Calculated properties

| crystal | space group | system | method | average lateral strain [%] |
|---|---|---|---|---|
| Nb2GaC MAX phase | P63/mmc | -1% uniaxial strain along [0001] | DFT-r2SCAN | 0.342 |